Calculated properties

CoSi2, B step (close-packed, with a triangular microfacet) on the (111) surface, fluorite structure, unreconstructed, terrace ending in a whole Si-Co-Si layer, one layer high, from the vicinal (110) surface with terraces 4.3 Å wide, third lowest-energy edge termination in PBEsol at midway chemical potentials, whose least coordinated atom is Co with 4 neighbours, with 1 fewer Si atom per period than the crystal and its terraces would have, for the Si atom with 8 neighbours within 2.76 Å / DFT-PBEsol / outward displacement from the bulk position normal to the vicinal surface: -0.12 angstrom / mean bond-length relaxation (d − d_bulk)/d_bulk: -1.8 %
unsupported 6-cation-layer Hf0.5Zr0.5O2 (110) slab cleaved from the tetragonal P42/nmc phase, indexed on a 3.6 × 3.6 × 5.2 Å cell, Hf and Zr in alternate planes, 1×2 cell, bare, held to its symmetry / LDA on r2SCAN+rVV10 geometries (remark: not checked against measurements; keeps its phase only while its symmetry is held) / γ_surf (mean of both faces): 2.01 J/m^2 / relative energy ΔE referenced to monoclinic P21/c bulk: 634.1 meV per cation / absolute difference in E_vac between the top and bottom surfaces: 0.00 eV
an adlayer of atomic N on Al/Co-terminated CoAl(110), 0.91 nm² cell / optB88-vdW//rev-vdW-DF2 (remark: not checked against measurements; the program warned about an electronic state) / adlayer formation energy per adsorbate at 4.4/nm², with gas-phase N2 as the reference state: -0.48 eV / adlayer formation energy per adsorbate at 6.6/nm², with gas-phase N2 as the reference state: -0.37 eV
dangling-bond center As2O≡In• near the interface between HfO2 and an In-terminated InAs(001) substrate, 0.2 Å beneath interface 1 in InAs, upper cation-terminated (001) InAs–HfO2 interface / DFT-r2SCAN (remark: one site in one model; one charge is only metastable; the same calculation in HSE06 failed its lab check on Si and SiC) / thermodynamic charge transition level ε(+1/0) referenced to the InAs valence band maximum: 0.73 eV / thermodynamic charge transition level ε(+1/-1) referenced to the InAs valence band maximum: 0.75 eV / thermodynamic charge transition level ε(0/-1) referenced to the InAs valence band maximum: 0.77 eV
isolated Mo adatom on Co(0001) with 25% Al in the top layer / RPBE (remark: the added element's arrangement is assumed) / energy change on exchange with a surface atom: -0.059 eV
gaseous Ir(C8H8)(C5H5) (C8H8 has SMILES C1=CC=CC=CC=C1), from the crystal with space group P21/c, 4 formula units per primitive cell, hypothetical packing copied from the Co analogue / rev-vdW-DF2 / μ: 1.43 D / average Ir-C bond distance: 2.201 angstrom
amorphous ternary oxide containing indium and gallium in a mole ratio of 3 to 1, In atom (neighbours O at 2.07, 2.07, 2.12, 2.18 and 2.34 Å; nearest metal In at 3.08 Å; 3.35 Å from the defect) at interstitial H (charge +1; as a hydroxyl; nearest metals Ga at 2.3 Å, In at 2.6 Å, In at 2.8 Å, In at 3.0 Å and In at 3.0 Å) / LAK on r2SCAN geometries (remark: such values missed their lab check, which had only other elements; a learned potential made the glass) / ¹¹⁵In C_Q: -176 MHz / electric field gradient asymmetry parameter: 0.53
bcc Mo(110) / one sheet of graphene / CsCl-type NiAl(110) junction, bottom-up order, 19:26:12 commensurate surface cells, strain magnitude ≤ 2.5%, twist of 5° then 8° between successive close-packed rows, sheet zigzag rows taken as its close-packed rows / r2SCAN+rVV10 (remark: an idealized interface) / Bader charge transfer per unit area, bottom Mo (positive when this Mo donates electrons): 4.0 e/nm² / net Bader charge per area of the graphene: -3.9 e/nm² / upper-NiAl net Bader charge per unit area: -0.1 e/nm²
gaseous NiO(OH), name: hydroxooxonickel / ωB97X-D3(BJ) / ZPVE: 0.383 eV
second transition state in the aqueous cleavage of the Si-H bond of SiH(SiH3)2-H (a cluster model of silicon) by two HF, 3 further explicit waters, etchant at 1 mol/L, its parts already together, associative path; at this point: Si-H breaks and H transfer / B3LYP-D4/C-PCM / length of the Si–H bond to the leaving group: 1.748 angstrom / imag. freq. (abs. value): 864 cm-1
clean GaN (10-10) facet, neutral S atom on N's site, 1.32 nm² surface cell / r2SCAN+rVV10 (remark: the reference has a trapped carrier, so it depends on that one's depth) / Bader charge of the S atom (in the top atomic layer): -0.97 e / Bader charge of the S atom (in the second atomic layer): -1.00 e / Bader charge of the S atom (in the third atomic layer): -1.07 e / Bader charge of the S atom (in the fourth atomic layer): -1.06 e / Bader charge of the S atom (in the sixth atomic layer): -1.06 e
wurtzite ZnO [P63mc], interstitial B, in the lowest form on its migration path / DFT-r2SCAN (remark: not checked against measurements) / V_rel (q = +3, EF = VBM): 27.6 Å³ / V_rel (q = +3, EF = CBM): 32.6 Å³
AlNi [Pm-3m, no. 221], freestanding 1.29-nm-thick (100)-oriented thin film, 9-atomic-layer slab, Al termination on both surfaces, ordered O overlayer adsorbed on the upper one at a coverage of 6.1 atoms/nm², 300 K, current ∥ [010] / PBEsol on rescaled r2SCAN geometries (remark: not checked against measurements) / ballistic conductance per width G/W at -0.2 eV relative to the Fermi level: 13.7 G₀/nm / ballistic conductance per width G/W at -0.1 eV relative to the Fermi level: 14.0 G₀/nm / ballistic conductance per width G/W at +0.1 eV relative to the Fermi level: 14.2 G₀/nm / ballistic conductance per width G/W at +0.2 eV relative to the Fermi level: 14.2 G₀/nm
gas-phase dissociation GaBr3(thf)⁻ (in loosely held pieces) → GaBr3⁻ + THF, thf: tetrahydrofuran / ωB97M-V//ωB97X-D3(BJ) (remark: not checked against measurements) / dissociation energy D_0: 0.29 eV
individual Ru atom on an uncovered RuAl(110) substrate / transition-state theory on rev-vdW-DF2 (remark: the same calculation in r2SCAN+rVV10 missed its lab check on barriers; functionals disagree on its spin) / adatom hop rate per path along the easy diffusion direction at 25 °C: 0.019 s⁻¹ / adatom hop rate per path along the easy diffusion direction at 100 °C: 13 s⁻¹ / adatom hop rate per path along the easy diffusion direction at 250 °C: 21000 s⁻¹ / adatom hop rate per path along the easy diffusion direction at 400 °C: 1.3e+06 s⁻¹
underdense amorphous InGaZnO4 of density 4.75 g/cm³, Zn atom (bonded to 4 O; 3.60 Å from the defect) at an O vacancy holding one H (charge +1; as H on metal; the missing O was bonded to 1 Ga and 3 Zn; nearest metals Ga at 1.7 Å, Zn at 2.0 Å, Zn at 2.3 Å, Zn at 2.6 Å and Ga at 3.8 Å) / DFT-r2SCAN (remark: such values missed their lab check; a learned potential made the glass) / ⁶⁷Zn quadrupole coupling C_Q (eQV_zz/h): 23.8 MHz / electric field gradient asymmetry parameter: 0.32
hexagonal GeO2, B_O / r2SCAN with HSE06 band edges (remark: the host's gap may be too narrow; the carriers probably lie mostly on the host's atoms) / E(+/-) - E_VBM: 4.42 eV / E_CBM - E(+/-): 1.07 eV
the reaction Si2Cl6* → SiCl2SiCl3* + Cl* on Si-terminated tetragonal MoSi2(112) precovered with 9.7 O per nm², 1.24 nm² cell / RPBE//rev-vdW-DF2 (remark: the surface itself rearranges; the layer rearranges into a lower form than its reference; the layer has a lower arrangement that the search missed; counts from the reactant's rearranged layer; the search may have missed a lower arrangement of the layer; may include a further rebuilding of the surface; the barrier may be too low, as DFT didn't follow the whole path) / Ea,rev (from separately adsorbed products): 2.00 eV
monoclinic HfO2 [P21/c], N on O's site, on the O site with 3 Hf neighbours at a mean 2.08 Å, net spin 0 μB at charge +3 and 1 μB at charge +2, in a metastable form at charge +3 / HISS (remark: one charge is never the lowest (negative U); a lower electronic state was found) / ΔQ (+3/+2): 3.02 amu^½ Å / largest single-atom relaxation between charge states +3 and +2: 0.26 angstrom
PH3 adsorbed on Ge(100)-(2×1), with one Cl on each dimer atom, coverage 0.78 per nm², intact / r2SCAN+rVV10 / shortest adsorbate-surface P(ads)···Cl(surf) contact (non-bonded): 3.56 angstrom / largest change in d(P–H) from the free to the adsorbed molecule: -0.001 angstrom
CCHCHCHCHO(a) → CCHCHCHCO(a) + H(a) on the Rh(211) facet / harmonic transition-state theory on optB88-vdW//rev-vdW-DF2 (remark: the same calculation in rev-vdW-DF2 missed its lab check on barriers) / log10 kf(200 °C) in s⁻¹: 7.8 / log10 kf(300 °C) in s⁻¹: 8.8 / log10 kf(400 °C) in s⁻¹: 9.4 / log10 of the reverse reaction rate per site in s⁻¹ at unit coverages and 300 °C: 5.1
Si substituting for Al at the coincidence interface of Al3Sc(111) with Ta-terminated WC-type TaN(0001), one solute atom per 0.87 nm², matched at 1:4 surface cells, rotated by 0°, TaN strained by -1.6% and -1.6% / RPBE (remark: not checked against measurements; an idealized interface, with no sites tried inside the TaN) / E_seg,min (from a substitutional site in bulk Al3Sc, negative if bound): -0.28 eV
quartz (O2Si) [P3221, no. 154], (Ge_Si–C_O) defect complex, charge 0, spin 1, about C1 symmetry, nucleus: O with 2 Si at 1.61 Å, 3.22 Å from the atom with the most spin / r2SCAN on HSE06 geometries / CQ(¹⁷O): -5.21 MHz / Voronoi atomic spin population ρ: 0.015 electrons
self-trapped holes (a peroxide at charge +2) in amorphous In-Ga-Zn oxide (In:Ga:Zn = 1:1:4), on atoms within a few Å of an O site at the top of the valence band, originally bonded to Zn at 1.87 Å, Zn at 1.94 Å, Zn at 1.96 Å / DFT-r2SCAN (remark: a learned potential made the glass; not checked against measurements, and a related check on crystals missed; a single hole may be bound too weakly; one site in one model; a lower form of another sort isn't counted) / E_CBM - E(2+/+): 0.76 eV / E(2+/+) - E_VBM: 0.50 eV